compound	space group	system	theory	defect formation energy E^f for a mid-gap Fermi level [eV]
GaAl2N3	Cc	Fe substituting for Ga, growth conditions giving the lowest defect formation energy	r2SCAN with HSE06 band edges	1.42